Calculated properties

* Ga6AsN5 [P31m]: r2SCAN (remark: doubtful: it includes the strain energy of another functional's geometry) energy of mixing from GaN and GaAs in the P63mc structure 150.2 meV/atom